First-principles data

formula  space group  system  method  E_kin of the PKA at 3.84 fs [eV]  E_kin of the PKA at 5.14 fs [eV]  E_kin of the PKA at 7.82 fs [eV]  E_kin of the PKA at 10.64 fs [eV]  E_kin of the PKA at 16.74 fs [eV]  E_kin of the PKA at 24.86 fs [eV]
cubic AlAs  F-43m  Al PKA, one 10.9 eV recoil event along [0.27 -0.77 1] in a 144-atom cell at 0 K, 4-fold coordinated by As, launched 48° from the vector to a bonded neighbour, initial line of flight passing 1.0 Å from the Al atom 3.9 Å ahead  r2SCAN molecular dynamics  10.41  10.06  9.17  8.19  6.97  6.22